Task: estimate the transition-state theory on ωB97M-V//r2SCAN+rVV10 result for the reaction O-H* + Si3H8 → O-SiH(SiH3)2* + H2 on a-HfO2 slab with 6.7 surface OH per nm² (1.19 nm² supercell, gas pressure 10 Pa) (remark: not checked against measurements; one patch of a glass that a learned potential made).
Answer: lg(k_des/s⁻¹) for gaseous product desorption, T = 250 °C 12.9

Q: What does transition-state theory on HSE06-D3(BJ)//r2SCAN+rVV10 give for the reaction Ru(dmpd)* + H2 → RuH(dmpd)* + H* (with that H on an atom that held the fragment) on methylated amorphous SiO2 (a model of SiOCH), with 2.8 Si-CH3 and 1.4 OH per nm², carrying the product of O-H* + Ru(dmpd)2 → O-Ru(dmpd)* + Hdmpd (1.45 nm² supercell, gas pressure 10 Pa) (remark: not checked against measurements; one patch of a glass that a learned potential made; the precursor's own reaction is doubtful; the slab may have a lower form)?
A: The log10 of the surface reaction rate constant relative to the adsorbed state, k in s⁻¹, T = 250 °C is 4.0.

Task: estimate the transition-state theory on HSE06-D3(BJ)//r2SCAN+rVV10 result for the reaction [C7H5O2]* + MoCl5 → Cl* + [C7H5O2]MoCl4* at a full inhibitor layer of benzoic acid (bound by PhCOOH + OH* → C7H5O2* + H2O; 4.5 per nm²), less one molecule per cell, on amorphous Al2O3 with 7.2 OH per nm² (1.11 nm² cell, gas at 10 Pa) (remark: not checked against measurements; a chelated product may be lower; a product has no bond to the surface, and might desorb; from a constrained structure, not a true saddle; one patch of a glass that a learned potential made; other bonds change too; the product can fall back, so it assumes a further step that takes 1 s; the slab has a lower form; with estimated vibrations).
Answer: log10 of the net rate per site in s⁻¹ at 250 °C, for this reaction in the absence of competing ones -16.5, log10 of the net rate per site in s⁻¹ at 400 °C, for this reaction in the absence of competing ones -15.7 and log10 of the net rate per site in s⁻¹ at 550 °C, for this reaction in the absence of competing ones -15.4

Task: estimate the r2SCAN+rVV10 result for the reaction Hf(NMe2)4 → C8H23HfN4* + H* (by C-H scission, on the surface's metal atoms; Hf(NMe2)4 = tetrakis(dimethylamido)hafnium) at a full inhibitor layer of aniline (bound by aniline → C6H6N* + ½ H2; 3.9 per nm²), less one molecule per cell, on O-precovered Mo(110) (θ = 0.5 ML, threefold hollows, 2×1 structure) (1.82 nm² supercell).
Answer: C–H distance between the reacting atoms in the transition state 1.64 angstrom, H–Mo distance between the reacting atoms in the transition state 2.15 angstrom and C–Mo distance between the reacting atoms in the transition state 3.33 angstrom

Q: What does r2SCAN+rVV10 give for MoO2Cl2 adsorbed on a full inhibitor layer of (dimethylamino)trimethylsilane (bound by SiMe3(NMe2) → SiC5H14N* + ½ H2; 2.0 per nm²) on β-Mo2N-type W2N(001), tetragonal, bare (1.46 nm² supercell) (remark: not checked against measurements; its electronic state is in doubt; the slab has a lower form)?
A: The molecular adsorption energy (negative if bound) is -6.29 eV.

Task: estimate the rev-vdW-DF2//r2SCAN+rVV10 result for tetrakis(dimethylamido)hafnium adsorbed on a full inhibitor layer of pyridine (bound by pyridine → pyridine*; 1.9 per nm²), less one molecule per cell, on model ruthenium native oxide, disordered RuO2 on Ru(0001), OH density 3.8 per nm² (1.57 nm² supercell) (remark: not checked against measurements; its electronic state is in doubt; one patch of a glass that a learned potential made).
Answer: molecular adsorption energy (negative if bound) -1.70 eV

Q: What does transition-state theory on r2SCAN+rVV10 give for tetrakis(dimethylamido)hafnium adsorbed on a full inhibitor layer of 3-hexyne (bound by hexyne + H* → C6H11*; 2.7 per nm²) on amorphous WO3 with 4.1 OH per nm² (a model of tungsten's native oxide) (1.46 nm² cell) (remark: not checked against measurements; a structure isn't fully relaxed; one patch of a glass that a learned potential made; with estimated vibrations)?
A: The k_B T² d ln k_des/dT for molecular desorption at 250 °C is 0.64 eV, the lg(A/s⁻¹) for desorption of the undissociated molecule, T = 250 °C is 19.1, the log10 of the rate constant for non-dissociative desorption in s⁻¹ at 150 °C is 11.5 and the log10 of the rate constant for non-dissociative desorption in s⁻¹ at 250 °C is 13.0.

Task: estimate the transition-state theory on optB88-vdW//r2SCAN+rVV10 result for the reaction Hf(NMe2)4 → C8H23HfN4* + H* (by C-H scission; Hf(NMe2)4 = tetrakis(dimethylamido)hafnium) at a full inhibitor layer of aniline (bound by aniline → C6H6N* + ½ H2; 3.3 per nm²), less one molecule per cell, on bare Ru(10-10) slab (0.92 nm² supercell, gas pressure 10 Pa) (remark: not checked against measurements; assumes that the H is carried off; crowded by its periodic images; its electronic state is in doubt; r2SCAN+rVV10's magnetism here may be an artefact; with estimated vibrations).
Answer: log10 of the net rate per site in s⁻¹ at 150 °C, for this reaction in the absence of competing ones -0.5, log10 of the net rate per site in s⁻¹ at 250 °C, for this reaction in the absence of competing ones -1.0 and log10 of the net rate per site in s⁻¹ at 350 °C, for this reaction in the absence of competing ones -1.9

Task: estimate the r2SCAN+rVV10 result for the reaction Ru(EtCp)(dmpd) → C14H19Ru* + H* (by C-H scission; Ru(EtCp)(dmpd) = (2,4-dimethylpentadienyl)(ethylcyclopentadienyl)ruthenium) at a full inhibitor layer of butanethiol (bound by BuSH → C4H9S* + ½ H2; 6.1 per nm²), less one molecule per cell, on bare Cu(111) slab (1.48 nm² supercell) (remark: not checked against measurements; a product has no bond to the surface, and might desorb).
Answer: ΔE, separated reactants → adsorbed products 0.59 eV

Q: What does r2SCAN+rVV10 give for bis(ethylcyclopentadienyl)ruthenium adsorbed on a full inhibitor layer of aniline (bound by aniline → C6H6N* + H*; 2.7 per nm²), less one molecule per cell, on clean NiSi(010) (Pnma setting, b the shortest axis) (1.13 nm² supercell) (remark: crowded by its periodic images; the slab has a lower form)?
A: The closest approach of the molecule's H to any surface Ni atom is 2.49 angstrom, the elevation of the precursor's Ru above the highest non-hydrogen atom of the undisturbed layer is -0.1 angstrom and the Bader charge of the adsorbate is -0.08 e.

Task: estimate the transition-state theory on optB88-vdW//r2SCAN+rVV10 result for the reaction O-[C3H9Si]* + Ru(EtCp)2 → O-Ru(EtCp)* + [C3H9Si]EtCp (Ru(EtCp)2 = bis(ethylcyclopentadienyl)ruthenium) at a full inhibitor layer of (dimethylamino)trimethylsilane (bound by SiMe3(NMe2) + H* → SiC3H9* + C2H7N; 2.8 per nm²) on w-CoO(0001) with a bridging OH density of 5.7 × 10¹⁴ cm⁻² (Co native oxide model) (1.40 nm² supercell, gas pressure 10 Pa) (remark: not checked against measurements; from a constrained structure, not a true saddle; the final products' energy is unknown; this method nearly closes the oxide's gap; with estimated vibrations).
Answer: log10 of the net rate per site in s⁻¹ at 150 °C, for this reaction in the absence of competing ones -66.2, log10 of the net rate per site in s⁻¹ at 250 °C, for this reaction in the absence of competing ones -53.7 and log10 of the net rate per site in s⁻¹ at 350 °C, for this reaction in the absence of competing ones -45.3

Task: estimate the r2SCAN+rVV10 result for the reaction C2H5S2* → C2H5S* + S* at a full inhibitor layer of 1,2-ethanedithiol (bound by ethanedithiol → C2H5S2* + ½ H2; 3.4 per nm²) on bare W(110) slab (1.48 nm² supercell) (remark: this method missed its lab check on layers' densities and losses; the products may lie far above their lowest places).
Answer: reaction energy to the adsorbed products -0.81 eV

Task: estimate the r2SCAN+rVV10 result for the reaction Mo(CO)6 → Mo(CO)5* + CO* at a full inhibitor layer of butanoic acid (bound by nPrCOOH → C4H7O2* + ½ H2; 5.6 per nm²), less one molecule per cell, on bare TiN(100) slab (1.78 nm² supercell) (remark: not checked against measurements; from a constrained structure, not a true saddle).
Answer: TS energy relative to separated reactants 0.94 eV, energy barrier with respect to the adsorbed state 1.33 eV and change in transition-state energy on inhibition, inhibited minus uninhibited, most favourable site on each surface 2.02 eV

Q: What does transition-state theory on rev-vdW-DF2//r2SCAN+rVV10 give for the reaction O-H* + MoCl5 → O-MoCl4* + HCl at a full inhibitor layer of bis(dimethylamino)dimethylsilane (bound by SiMe2(NMe2)2 + H* → SiC4H12N* + C2H7N; 2.0 per nm²), less one molecule per cell, on amorphous MoO3 with 4.1 OH per nm² (a model of molybdenum's native oxide) (1.46 nm² cell, gas at 10 Pa) (remark: not checked against measurements; from a constrained structure, not a true saddle; one patch of a glass that a learned potential made; the reference layer relaxed to a lower form; the top may be a constrained point on the way into the layer; with estimated vibrations)?
A: The Arrhenius activation energy of the reaction from the adsorbed state at 400 °C is 0.47 eV, the log10 of the surface reaction rate constant relative to the adsorbed state, k in s⁻¹, T = 400 °C is 9.7, the base-10 logarithm of the reverse rate coefficient in s⁻¹ at 400 °C is 11.7 and the log10 of the reaction probability at 400 °C is 0.0.

Q: What does transition-state theory on r2SCAN+rVV10 give for MoCl5 adsorbed on a full inhibitor layer of bis(dimethylamino)dimethylsilane (bound by SiMe2(NMe2)2 → SiC4H12N* + C2H6N*; 1.3 per nm²) on pristine cubic TaN(100), distorted (1.54 nm² supercell) (remark: not checked against measurements; its electronic state is in doubt; the ideal slab's distortion is peculiar to this cell; with estimated vibrations)?
A: The k_B T² d ln k_des/dT for molecular desorption at 400 °C is 5.99 eV, the lg(A/s⁻¹) for desorption of the undissociated molecule, T = 400 °C is 19.6, the log10 of the rate constant for non-dissociative desorption in s⁻¹ at 250 °C is -38.1, the log10 of the rate constant for non-dissociative desorption in s⁻¹ at 400 °C is -25.2 and the log10 of the rate constant for non-dissociative desorption in s⁻¹ at 550 °C is -17.1.

Q: What does transition-state theory on r2SCAN+rVV10 (no better than guessing on published processes) give for the initial uptake of (cyclopentadienyl)trimethoxohafnium with no inhibitor on bare Cu(111) versus amorphous Ta2O5 with 4.7 OH per nm² (precursor at 10 Pa) (remark: this method missed its lab check on sticking probabilities; first steps on ideal surfaces, not a film's selectivity; one patch of a glass that a learned potential made; the limits are for a further step that takes 1 s or no time; the slab has a lower form; this approach missed its lab check on selectivity)?
A: The lower bound on log10 of the ratio of uptake rates, Cu(111) to Ta2O5, at 250 °C is -2.5 and the lower bound on log10 of the ratio of uptake rates, Cu(111) to Ta2O5, at 350 °C is -4.4.

Task: estimate the transition-state theory on rev-vdW-DF2//r2SCAN+rVV10 result for the reaction Mo(C6H6)(C6H6·H)* + H2 → MoH(C6H6)(C6H6·H)* + H* (with that H on an atom that held the fragment) on amorphous Ta2O5 with 4.7 OH/nm² after O-H* + Mo(C6H6)2 → O-Mo(C6H6)(C6H6·H)* (1.27 nm² supercell, gas pressure 10 Pa) (remark: not checked against measurements; a lower path may exist; one patch of a glass that a learned potential made; the slab has a lower form; with estimated vibrations).
Answer: log10 of the surface reaction rate constant relative to the adsorbed state, k in s⁻¹, T = 250 °C -1.3

Q: What does r2SCAN+rVV10 give for the reaction Si-H* + Ru(dmbd)(CO)3 → Si-Ru(CO)3(dmbd·H)* (Ru(dmbd)(CO)3 = tricarbonyl(2,3-dimethylbutadiene)ruthenium) on β-Si3N4(0001) surface terminated with 6.0 Si-H and 6.0 NH groups per nm² (1.50 nm² supercell) (remark: not checked against measurements)?
A: The ΔE, separated reactants → adsorbed products is 0.61 eV.

Q: What does r2SCAN+rVV10 give for H2 adsorbed on hydroxylated monoclinic ZrO2(-111), with 4.5 bridging OH per nm², carrying the product of O-H* + RuCpEt(CO)2 → O-RuEt(CO)2* + CpH (1.33 nm² supercell) (remark: the reference surface relaxed to a lower form)?
A: The μ_cell(after adsorption) − μ_cell(before adsorption), positive for the positive end outward is 0.00 e Å, the shift in the adsorption energy due to zero-point vibrations is 0.05 eV and the adsorption entropy ΔS_ads at 250 °C and 1 bar, harmonic approximation is -68 J/(mol K).